Relaxed structures from a DFT study of Ti on Ga's site at the As core of the 90° Shockley partial in GaAs (F-43m)

They can include metastable forms and reference structures, such as a clean host or a free molecule. Learned potentials proposed many of the starting structures, and made any amorphous part.

The defect in the dipole's cell (As288Ga287Ti, net moment 1 μB), relaxed in r2SCAN:
576
Lattice="19.6274 -19.6999 0.0151 21.968 19.6999 -0.0305 0 0 16.0337" pbc="T T T"
Ga 22.726 -15.997 0.009
As 22.626 -13.54 0.006
Ga 18.007 -12.708 0.009
As 10.983 -10.253 0.015
As 17.972 -10.248 0.006
Ga 20.292 -9.434 0.005
As 20.325 -6.975 0.005
As 27.202 -6.992 0.001
Ga 22.642 -6.153 0.003
Ga 29.505 -6.204 0.022
Ga 8.596 -6.117 0.012
As 36.23 -3.8 -0.005
As 8.503 -3.661 0.014
As 22.763 -3.693 0.002
As 29.562 -3.746 0.018
Ga 3.81 -2.866 0.012
Ga 18.188 -2.868 0.001
Ga 25.082 -2.865 -0.005
As 18.529 -0.424 0.001
Ga 1.106 0.415 0.022
As 35.468 2.825 0.014
As 21.131 2.87 -0.001
Ga 23.458 3.708 0.001
Ga 37.773 3.714 -0.008
Ga 16.638 3.752 0
As 30.607 6.097 0.013
As 16.709 6.187 0.005
As 23.583 6.162 -0.005
Ga 19.003 6.991 -0.003
Ga 25.916 6.972 -0.007
Ga 32.942 6.957 -0.01
As 12.133 9.409 -0.013
As 19.022 9.438 0.002
As 25.948 9.433 -0.008
Ga 14.428 10.205 0.026
Ga 21.319 10.264 -0.008
Ga 28.275 10.252 -0.002
As 21.28 12.719 -0.01
As 28.249 12.719 -0.014
Ga 16.688 13.46 -0.006
Ga 23.583 13.543 -0.015
As 23.472 15.998 -0.023
Ga 18.85 16.797 -0.018
As 3.447 -0.416 0.076
Ga 7.908 0.396 0.056
Ga 30.602 3.608 0.09
As 14.402 12.645 0.07
Ga 31.874 -3.029 0.23
Ga 13.887 0.618 0.268
As 32.437 -0.648 0.756
Ga 11.642 0.608 1.301
As 12.24 -3.567 1.849
As 34.733 -0.624 1.755
Ga 12.179 -6.049 1.94
As 28.79 -0.475 1.949
Ga 24.323 0.427 1.933
As 10.969 2.93 1.893
Ga 8.705 7.008 1.944
As 16.992 -16.816 2.015
Ga 19.295 -15.984 2.016
As 19.175 -13.532 2.01
As 26.048 -13.508 1.987
Ga 14.476 -12.743 2.012
Ga 21.481 -12.715 2.008
As 14.469 -10.261 2.005
As 21.442 -10.26 2.006
As 28.307 -10.26 1.989
Ga 30.615 -9.511 2.002
Ga 9.819 -9.388 2.022
Ga 16.804 -9.432 2.012
Ga 23.744 -9.434 2.006
As 30.606 -7.083 2.011
As 16.841 -6.964 2.017
As 23.77 -6.982 2.005
As 9.829 -6.896 2.012
Ga 19.178 -6.152 2.011
Ga 26.074 -6.175 2.002
As 5.025 -3.672 2.022
As 19.305 -3.692 2.016
As 26.166 -3.718 2
Ga 35.109 -3.044 2.017
Ga 21.641 -2.858 2.002
Ga 28.469 -2.932 2.017
Ga 14.684 -2.808 1.978
As 21.969 -0.41 1.985
Ga 17.497 0.412 2.032
Ga 39.274 0.43 1.976
As 4.241 2.87 1.997
As 17.712 2.869 2.005
As 24.634 2.874 1.987
Ga 34.16 3.575 2.007
Ga 20.013 3.699 2.006
Ga 27.009 3.671 1.993
Ga 6.495 3.752 1.958
Ga 13.21 3.819 1.968
As 27.089 6.139 1.995
As 34.104 6.075 1.988
As 13.27 6.238 2.001
As 20.127 6.154 2.002
Ga 29.439 6.942 2.023
Ga 15.573 6.986 2.01
Ga 22.435 6.988 2
As 15.579 9.422 2.027
As 22.472 9.445 1.999
As 29.465 9.43 2.004
Ga 17.87 10.239 2.009
Ga 24.787 10.27 1.996
As 17.831 12.686 2.01
As 24.761 12.731 1.992
Ga 20.115 13.523 1.997
Ga 27.08 13.567 1.993
As 20.004 15.976 1.987
Ga 22.284 16.815 1.981
As 21.959 19.272 1.987
Ga 32.892 -6.31 2.122
Ga 7.345 -2.792 2.06
As 15.208 -0.399 2.059
Ga 4.648 0.422 2.063
As 31.711 2.768 2.147
As 7.031 -0.339 2.201
As 32.857 -3.881 2.253
Ga 31.033 0.395 2.465
As 11.754 -0.361 3.631
Ga 11.191 -2.749 3.91
As 38.075 -0.43 3.919
Ga 27.644 0.407 3.903
Ga 35.692 0.414 3.89
Ga 9.858 3.8 3.923
As 9.847 6.231 3.941
As 20.447 -16.824 4.017
Ga 22.738 -15.995 4.02
As 15.681 -13.541 4.011
As 22.623 -13.545 4.012
Ga 18.005 -12.717 4.012
Ga 24.913 -12.723 4.006
As 10.983 -10.259 4.02
As 17.974 -10.258 4.011
As 24.868 -10.276 4.007
Ga 27.162 -9.479 3.998
Ga 13.307 -9.385 4.001
Ga 20.294 -9.44 4.01
As 20.329 -6.983 4.009
As 27.159 -7.045 4.006
As 13.325 -6.896 3.98
Ga 29.468 -6.334 4.014
Ga 22.642 -6.154 4.007
Ga 15.682 -6.107 4.019
Ga 8.674 -5.999 4.022
As 29.46 -3.918 4.006
As 36.237 -3.771 4.042
As 22.76 -3.698 4.003
As 15.778 -3.641 4.028
As 8.699 -3.493 4.027
Ga 3.785 -2.878 4.015
Ga 25.073 -2.875 3.999
Ga 18.16 -2.848 4.017
As 3.444 -0.423 4.016
As 25.346 -0.422 3.973
Ga 1.128 0.42 3.995
Ga 14.051 0.396 4.045
Ga 20.87 0.421 4.023
As 28.147 2.831 4.023
As 14.282 2.87 3.955
As 21.152 2.872 4.003
As 35.421 2.858 3.995
As 7.575 2.997 3.988
Ga 16.575 3.684 4.001
Ga 23.484 3.704 3.995
Ga 37.76 3.701 3.977
As 16.68 6.139 4.011
As 23.596 6.165 3.998
Ga 32.943 6.948 4.001
Ga 12.137 7.016 4.003
Ga 18.979 6.961 4.005
Ga 25.926 6.989 3.996
As 12.129 9.443 4.011
As 19.01 9.414 4.008
As 25.97 9.458 3.996
Ga 14.438 10.194 4.042
Ga 21.307 10.25 4.003
Ga 28.301 10.303 3.999
As 21.271 12.706 4
As 28.307 12.787 3.993
Ga 16.688 13.479 4.024
Ga 23.573 13.531 3.994
As 23.456 15.985 3.986
Ga 18.851 16.818 3.985
As 18.522 -0.405 4.075
Ga 30.566 3.617 4.129
As 30.597 6.102 4.06
As 14.421 12.624 4.089
Ga 31.668 -3.042 4.253
Ga 8.07 0.607 4.287
As 31.15 -0.637 4.784
Ga 10.308 0.598 5.326
As 28.845 -0.621 5.766
As 34.77 -0.477 5.939
Ga 39.251 0.42 5.932
As 10.94 2.922 5.904
As 16.969 -16.823 6.013
Ga 19.281 -15.995 6.017
As 19.166 -13.54 6.019
As 26.046 -13.505 6.024
Ga 14.515 -12.697 6.015
Ga 21.474 -12.723 6.018
As 21.434 -10.267 6.016
As 28.31 -10.26 6.002
As 14.488 -10.231 6.002
Ga 30.611 -9.483 6.031
Ga 9.819 -9.388 6.023
Ga 16.82 -9.421 6.012
Ga 23.736 -9.444 6.009
As 30.603 -7.052 6.042
As 16.856 -6.962 6.008
As 23.756 -6.994 6.013
As 9.829 -6.898 6.023
Ga 19.19 -6.151 6.012
Ga 26.06 -6.204 6.012
Ga 12.176 -6.049 6.004
As 26.125 -3.757 6.012
As 4.999 -3.698 6.011
As 19.317 -3.696 6.008
As 12.228 -3.563 6.003
Ga 28.422 -3.026 5.989
Ga 21.652 -2.864 6.009
Ga 35.076 -2.941 6.026
Ga 7.306 -2.811 6.011
As 21.987 -0.417 6.017
Ga 24.304 0.439 5.998
As 4.237 2.876 6.013
As 17.691 2.865 6.01
As 24.618 2.884 6.007
Ga 13.23 3.712 5.969
Ga 20.007 3.688 6.001
Ga 26.975 3.7 6.001
Ga 34.241 3.698 6.033
Ga 6.501 3.754 6.018
As 20.122 6.147 6.008
As 13.257 6.162 5.991
As 27.078 6.161 6.009
As 34.16 6.159 6.004
Ga 8.711 7 5.962
Ga 15.554 6.958 6.018
Ga 22.433 6.977 6.001
Ga 29.419 6.982 6.032
As 15.574 9.4 6.041
As 22.468 9.434 6.004
As 29.457 9.457 6.011
Ga 17.868 10.22 6.013
Ga 24.784 10.256 6.001
As 17.839 12.666 6.015
As 24.751 12.715 5.997
Ga 20.117 13.528 6.003
Ga 27.066 13.549 5.99
As 20.006 15.987 5.992
Ga 22.288 16.825 5.99
As 21.976 19.285 5.966
Ga 32.896 -6.282 6.101
Ga 14.639 -2.78 6.054
As 6.75 -0.402 6.093
Ga 4.47 0.412 6.054
Ga 17.32 0.42 6.069
As 31.913 2.832 6.139
As 32.86 -3.844 6.191
As 14.928 -0.33 6.196
Ga 32.544 0.452 6.475
As 10.199 -0.387 7.635
Ga 10.815 -2.774 7.91
As 25.504 -0.421 7.94
Ga 27.897 0.42 7.903
Ga 35.929 0.395 7.89
Ga 9.873 3.769 7.924
As 20.435 -16.825 8.026
Ga 22.726 -15.997 8.026
As 15.689 -13.526 8.022
As 22.627 -13.539 8.022
Ga 18.01 -12.706 8.025
Ga 24.909 -12.68 8.015
As 10.984 -10.245 8.03
As 17.974 -10.247 8.022
As 24.881 -10.236 8.015
Ga 13.318 -9.41 8.01
Ga 20.294 -9.433 8.021
Ga 27.185 -9.438 8.005
As 20.326 -6.974 8.022
As 27.202 -6.989 8.017
As 13.356 -6.939 7.987
Ga 22.643 -6.152 8.019
Ga 29.505 -6.198 8.038
Ga 8.596 -6.113 8.029
Ga 15.705 -6.137 8.015
As 36.225 -3.79 8.012
As 8.503 -3.658 8.031
As 15.831 -3.682 8.01
As 22.763 -3.692 8.018
As 29.559 -3.738 8.034
Ga 3.81 -2.866 8.029
Ga 18.189 -2.867 8.015
Ga 25.082 -2.864 8.012
As 18.529 -0.423 8.015
As 38.224 -0.436 7.969
Ga 1.107 0.415 8.038
Ga 20.847 0.421 7.997
As 35.466 2.834 8.008
As 7.631 2.878 7.998
As 21.132 2.87 8.009
As 28.185 2.859 7.984
As 14.358 3 8.006
Ga 23.459 3.709 8.002
Ga 37.773 3.717 7.999
Ga 16.639 3.75 8.016
As 30.604 6.121 8.028
As 9.842 6.204 7.961
As 16.71 6.186 8.022
As 23.581 6.163 8.011
Ga 12.139 6.979 7.992
Ga 19.003 6.99 8.014
Ga 25.912 6.974 8.016
Ga 32.945 6.967 8.008
As 12.133 9.411 8.005
As 19.024 9.437 8.02
As 25.947 9.436 8.011
Ga 14.428 10.206 8.045
Ga 21.32 10.264 8.01
Ga 28.27 10.269 8.014
As 21.281 12.719 8.008
As 28.246 12.731 8.004
Ga 16.686 13.467 8.011
Ga 23.584 13.543 8.003
As 23.473 15.998 7.995
Ga 18.848 16.799 7.999
As 3.447 -0.416 8.093
Ga 7.909 0.397 8.073
Ga 30.589 3.638 8.076
As 14.403 12.647 8.09
Ga 31.86 -2.986 8.25
Ga 13.887 0.618 8.284
As 32.41 -0.58 8.779
Ga 11.643 0.608 9.318
As 34.717 -0.601 9.77
As 12.241 -3.566 9.866
Ga 24.312 0.422 9.945
As 10.97 2.93 9.911
As 16.987 -16.814 10.027
Ga 19.292 -15.984 10.031
As 19.175 -13.532 10.027
As 26.048 -13.507 10.004
Ga 14.486 -12.733 10.027
Ga 21.481 -12.715 10.025
As 14.474 -10.253 10.021
As 21.443 -10.26 10.022
As 28.307 -10.258 10.005
Ga 30.616 -9.508 10.019
Ga 9.82 -9.383 10.038
Ga 16.808 -9.428 10.028
Ga 23.744 -9.434 10.023
As 30.605 -7.079 10.027
As 16.843 -6.961 10.034
As 23.77 -6.982 10.022
As 9.83 -6.893 10.028
Ga 19.179 -6.151 10.027
Ga 26.075 -6.175 10.018
Ga 12.18 -6.047 9.956
As 5.025 -3.67 10.041
As 19.303 -3.691 10.032
As 26.165 -3.717 10.017
Ga 35.1 -3.025 10.029
Ga 21.639 -2.86 10.017
Ga 28.469 -2.929 10.036
Ga 14.684 -2.808 9.994
As 28.789 -0.468 9.974
As 21.961 -0.411 9.998
Ga 17.498 0.411 10.047
Ga 39.273 0.433 9.99
As 4.24 2.871 10.014
As 17.713 2.868 10.02
As 24.613 2.871 9.996
Ga 34.191 3.592 10.006
Ga 20.015 3.698 10.019
Ga 26.977 3.663 10.003
Ga 6.494 3.752 9.976
Ga 13.211 3.819 9.985
As 27.092 6.135 10.013
As 34.119 6.091 10
As 13.27 6.238 10.018
As 20.127 6.153 10.019
Ga 8.705 7.01 9.961
Ga 15.574 6.984 10.027
Ga 22.434 6.986 10.017
Ga 29.44 6.965 10.038
As 15.581 9.421 10.043
As 22.472 9.444 10.016
As 29.461 9.446 10.015
Ga 17.87 10.24 10.025
Ga 24.787 10.271 10.014
As 17.832 12.687 10.025
As 24.761 12.731 10.01
Ga 20.116 13.523 10.013
Ga 27.079 13.569 10.014
As 20.004 15.977 10.002
Ga 22.284 16.816 9.997
As 21.957 19.273 10.002
Ga 32.888 -6.294 10.134
Ga 7.345 -2.792 10.078
As 15.209 -0.398 10.075
Ga 4.649 0.422 10.081
As 31.741 2.868 10.143
As 7.032 -0.339 10.218
As 32.849 -3.86 10.263
Ga 31.009 0.47 10.517
As 11.754 -0.361 11.648
Ga 11.192 -2.75 11.928
As 38.077 -0.428 11.934
Ga 27.589 0.368 11.915
Ga 35.696 0.42 11.905
Ga 9.859 3.8 11.94
As 20.443 -16.824 12.034
Ga 22.735 -15.995 12.036
As 15.682 -13.541 12.029
As 22.622 -13.545 12.03
Ga 18.005 -12.717 12.029
Ga 24.913 -12.723 12.023
As 10.991 -10.25 12.035
As 17.974 -10.259 12.028
As 24.867 -10.276 12.024
Ga 27.162 -9.479 12.015
Ga 13.313 -9.38 12.017
Ga 20.293 -9.443 12.027
As 20.326 -6.986 12.026
As 27.159 -7.045 12.023
As 13.327 -6.893 11.996
Ga 29.467 -6.332 12.031
Ga 22.637 -6.161 12.024
Ga 15.683 -6.106 12.036
Ga 8.674 -6.001 12.04
As 29.459 -3.916 12.024
As 36.235 -3.767 12.049
As 22.748 -3.708 12.02
As 15.778 -3.64 12.045
As 8.7 -3.494 12.045
Ga 3.784 -2.878 12.034
Ga 25.059 -2.895 12.017
Ga 18.16 -2.848 12.034
As 3.443 -0.423 12.033
As 25.305 -0.447 11.99
Ga 1.127 0.421 12.011
Ga 20.867 0.42 12.04
As 28.075 2.774 12.036
As 14.284 2.869 11.972
As 21.148 2.871 12.02
As 35.425 2.862 12.011
As 7.575 2.997 12.005
Ga 16.578 3.683 12.018
Ga 23.477 3.703 12.013
Ga 37.762 3.702 11.995
As 16.68 6.138 12.028
As 30.622 6.083 12.032
As 9.847 6.232 11.957
As 23.595 6.164 12.015
Ga 12.137 7.016 12.019
Ga 18.979 6.96 12.022
Ga 25.927 6.985 12.012
Ga 32.952 6.961 12.009
As 12.129 9.444 12.027
As 19.011 9.413 12.023
As 25.97 9.455 12.013
Ga 21.308 10.25 12.02
Ga 28.301 10.3 12.018
As 21.271 12.705 12.017
As 28.307 12.784 12.012
Ga 16.687 13.482 12.036
Ga 23.573 13.531 12.011
As 23.455 15.986 12.003
Ga 18.85 16.819 11.999
As 18.52 -0.406 12.092
Ga 14.052 0.395 12.062
Ga 14.437 10.197 12.055
As 14.42 12.627 12.097
Ti 30.527 3.538 12.211
Ga 31.663 -3.026 12.265
Ga 8.07 0.607 12.304
As 31.147 -0.62 12.816
Ga 10.308 0.598 13.343
As 28.833 -0.62 13.782
Ga 39.253 0.42 13.947
As 10.941 2.921 13.921
As 16.966 -16.823 14.034
Ga 19.278 -15.996 14.036
As 19.165 -13.541 14.037
As 26.046 -13.505 14.041
Ga 14.511 -12.702 14.032
Ga 21.473 -12.724 14.036
As 21.434 -10.268 14.034
As 28.309 -10.261 14.019
As 14.487 -10.234 14.019
Ga 30.61 -9.485 14.047
Ga 9.82 -9.396 14.039
Ga 16.819 -9.423 14.03
Ga 23.735 -9.445 14.027
As 16.855 -6.964 14.025
As 23.755 -6.996 14.03
As 9.828 -6.904 14.041
Ga 19.188 -6.153 14.03
Ga 26.06 -6.206 14.03
Ga 12.175 -6.052 14.021
As 26.125 -3.759 14.03
As 4.999 -3.701 14.029
As 19.313 -3.698 14.026
As 12.228 -3.565 14.02
Ga 28.424 -3.026 14.01
Ga 35.084 -2.951 14.041
Ga 21.647 -2.867 14.028
Ga 7.306 -2.812 14.028
As 34.789 -0.492 13.953
As 21.976 -0.421 14.037
Ga 24.292 0.432 14.021
As 4.236 2.876 14.029
As 17.692 2.865 14.028
As 24.593 2.877 14.034
Ga 13.23 3.712 13.986
Ga 20.008 3.687 14.022
Ga 26.943 3.684 14.017
Ga 6.5 3.754 14.034
As 20.122 6.146 14.025
As 27.079 6.148 14.02
As 13.257 6.162 14.007
As 34.156 6.151 14.019
Ga 8.71 7 13.979
Ga 15.553 6.959 14.034
Ga 22.433 6.975 14.019
Ga 29.432 6.95 14.033
As 22.469 9.433 14.022
As 29.461 9.435 14.024
Ga 17.867 10.22 14.028
Ga 24.784 10.255 14.017
As 17.838 12.666 14.027
As 24.751 12.714 14.013
Ga 20.116 13.528 14.019
Ga 27.067 13.545 14.009
As 20.005 15.986 14.007
Ga 22.287 16.825 14.006
As 21.976 19.285 13.982
As 30.603 -7.054 14.057
Ga 32.896 -6.286 14.111
Ga 14.639 -2.78 14.072
As 6.75 -0.403 14.11
Ga 4.47 0.412 14.07
Ga 17.321 0.42 14.088
Ga 34.265 3.688 14.067
As 15.573 9.401 14.055
As 32.864 -3.85 14.193
As 14.929 -0.331 14.213
As 31.958 2.772 14.209
Ga 32.577 0.418 14.528
As 10.198 -0.388 15.652
Ga 10.814 -2.775 15.927
Ga 27.893 0.422 15.916
Ga 35.937 0.386 15.909
Ga 9.873 3.769 15.941
As 20.435 -16.826 16.043
As 15.685 -13.529 16.041
Ga 24.908 -12.681 16.032
As 24.88 -10.237 16.033
Ga 13.316 -9.415 16.027
Ga 27.184 -9.44 16.023
As 13.355 -6.943 16.004
Ga 15.704 -6.139 16.032
As 15.83 -3.683 16.028
As 25.502 -0.422 15.958
As 38.231 -0.438 15.986
Ga 20.847 0.421 16.02
As 7.63 2.877 16.014
As 28.184 2.86 15.996
As 14.358 3 16.023
As 9.842 6.203 15.977
Ga 12.139 6.978 16.009
